DFT results

At the PET-MAD-S 1.6 (machine-learned potential) level, Sn2Ge4SeSTe4 (space group Pm) shows an alloy formation enthalpy from the P3m1 parent compounds SnGe2SeTe2 and SnGe2STe2 of 0.064 meV per atom.